DFT results

[PBEsol on rescaled r2SCAN geometries] rhodium metal (Fm-3m), (111) cleavage through a layer of substitutional Li on Rh sites, lithium sheet concentration 4.0/nm², equivalent to 1 in every 4 primitive planar cells, neutral supercell, split at an interlayer distance of 2.19 Å (remark: not checked against measurements; may be of another magnetic state): change in rigid work of separation per Li atom relative to the pure crystal = -0.37 eV, rigid-block cohesive strength estimated at the separation of maximum traction in r2SCAN = 34.4 GPa, relative change in maximum cleavage stress with respect to the pristine crystal, estimated at the separation where the r²SCAN traction peaks = -9.1 %
[r2SCAN+rVV10 on r2SCAN geometries] ruthenium (P6_3/mmc), (0001) cleavage through a layer of substitutional Li on Ru sites, lithium sheet concentration 3.95/nm², equivalent to 1 in every 4 primitive planar cells, neutral supercell, split at an interlayer distance of 2.13 Å (remark: not checked against measurements): change in rigid work of separation per Li atom relative to the pure crystal = -1.30 eV, rigid-block cohesive strength estimated at the separation of maximum traction in r2SCAN = 36.2 GPa, relative change in maximum cleavage stress with respect to the pristine crystal, estimated at the separation where the r²SCAN traction peaks = -13.9 %
[PBEsol on rescaled r2SCAN geometries] copper (Fm-3m), (111) cleavage through a layer of substitutional Li on Cu sites, lithium sheet concentration 4.52/nm², equivalent to 1 in every 4 primitive planar cells, neutral supercell, split at an interlayer distance of 2.06 Å (remark: not checked against measurements): change in rigid work of separation per Li atom relative to the pure crystal = -0.21 eV, rigid-block cohesive strength estimated at the separation of maximum traction in r2SCAN = 22.0 GPa, relative change in maximum cleavage stress with respect to the pristine crystal, estimated at the separation where the r²SCAN traction peaks = -7.4 %
[r²SCAN] silicon (Fd-3m), (111) cleavage with Li occupying interstitial sites on the fracture plane, lithium sheet concentration 1.95/nm², equivalent to 1 in every 4 primitive planar cells, neutral supercell, split at an interlayer distance of 2.36 Å (remark: not checked against measurements): change in rigid work of separation per Li atom relative to the pure crystal = -1.07 eV, theoretical cohesive strength for rigid-block separation = 18.0 GPa, peak traction change Δσ_max/σ_max,0 relative to the pure crystal = -19.1 %